Simulation summary

DFT (PBE) predicts that ordered PbSe0.5Te0.5 [Pm] (-3% equibiaxial strain in (010)) (remark: doubtful: the gap is so narrow that the bands may be inverted) has a mean electron mass of 0.18 electron masses.
PBE+U gives Zn6Hg2S7Se [P3m1] a mean electron mass of 0.13 electron masses.
PBE+D3(BJ) predicts that GeSi4C5 [Cm] (at 12 GPa) (remark: doubtful) has a mean electron mass of 0.30 electron masses.
DFT (PBE) gives ordered In0.5Al1.5O3 [Cm] (fixed InGa3O6 cell) a mean electron mass of 0.30 electron masses.
DFT (PBEsol) predicts that Mg3SeTe2 [P3m1] has a mean electron mass of 0.19 electron masses.
mBJ predicts that GaNO4 [I-4] has a mean electron mass of 0.70 electron masses.
r2SCAN meta-GGA gives CdSnO3 [Pnma] (+2.25% uniaxial strain along [010], other dimensions held) a mean electron mass of 0.18 electron masses.
PW91 predicts that CsCl-type RbBr has a mean electron mass of 0.31 electron masses.